DFT results

Compound & Symmetry & System & Method & Ionization potential [eV] \\
\hline
PbSnSeTe (11-20) surface & R3m & film 6.6 angstroms in thickness & LDA & 4.68 \\